Simulation summary

- P₂Pd₁₅ [R3̄, No. 148], r2SCAN structure: GGA-PBEsol product ρλ of resistivity and mean free path (constant mean free path, along a) 21.3 ×10⁻¹⁶ Ω m², product ρλ of resistivity and mean free path (constant mean free path, along c) 22.3 ×10⁻¹⁶ Ω m², product ρλ of resistivity and mean free path (constant mean free path, from the conductivity's mean over directions) 21.6 ×10⁻¹⁶ Ω m²
- CaCd2 [Imma], r2SCAN structure, axes a < b < c: LAK product ρλ of resistivity and mean free path (constant mean free path, along a) 15.6 ×10⁻¹⁶ Ω m², product ρλ of resistivity and mean free path (constant mean free path, along b) 14.6 ×10⁻¹⁶ Ω m², product ρλ of resistivity and mean free path (constant mean free path, along c) 14.3 ×10⁻¹⁶ Ω m², product ρλ of resistivity and mean free path (constant mean free path, from the conductivity's mean over directions) 14.8 ×10⁻¹⁶ Ω m²
- LuRu [Pm3̄m, No. 221]: r²SCAN with spin–orbit coupling (remark: not checked against measurements) product ρλ of resistivity and mean free path (constant mean free path) 7.02 ×10⁻¹⁶ Ω m²
- L12 Ir₃Ti, r2SCAN structure: HSE product ρλ of resistivity and mean free path (constant mean free path) 9.44 ×10⁻¹⁶ Ω m²